DFT results

We ran DFT-HSE06 on triclinic ordered Hf0.75Ti0.25O2 [P-1, #2] and found that its calculated Eg is 4.59 eV.